{"compound": "amorphous InGaZnO4 of low density (5.24 g/cm³)", "system": "O atom (bonded to 2 In, 1 Ga and 1 Zn; 3.90 Å from the defect) at interstitial H (charge -1; as a hydroxyl; nearest metals Ga at 2.3 Å, Zn at 2.6 Å, Ga at 2.7 Å, Ga at 3.0 Å and In at 3.6 Å)", "method": "LAK on r²SCAN geometries", "remark": "such values missed their lab check; a learned potential made the glass; metals trap two of the electrons, and in HSE06 such forms are almost never as stable as charge +1", "¹⁷O quadrupolar coupling constant C_Q [MHz]": -2.92}
{"compound": "amorphous SiO2 with a surface Si-CH3 density of 4.1 nm⁻²", "system": "C atom (in C2H4O2; bonded to 3 H and C) of reacted acetic acid (turned into C3H7O2 (with CH3 from the slab, on Si)), surface coverage 0.69 nm⁻²", "method": "HSE06 ΔSCF on r²SCAN+rVV10 geometries", "remark": "not checked against measurements; one small patch, and a learned potential made the glass; other products may be lower", "C 1s core-level shift with respect to C bound to 3 H and another C in gaseous AcOH [eV]": -2.01}